Calculated properties

crystal; space group; theory; states at the Fermi level [per eV per atom]
Sc₃Sb; Pmmn; r²SCAN; 0.60